When the (Li_{Ga} + Al_{Ga}) complex in alpha-gallium(III) nitride (μ_tot(q = -1) = 1 μB, μ_tot(q = -2) = 0 μB) is calculated with HSE06 (remark: the carrier changes its orbital on the way; from an extrapolated curve; such barriers missed their lab check, and real ones can be far lower), the classical activation energy for hole capture at charge -2, from the CC diagram is 0.15 eV.